{"compound": "VZnAl2", "space_group": "I4/mmm", "method": "DFT (r2SCAN)", "magnetic moment per atom [μB/atom]": 0.00}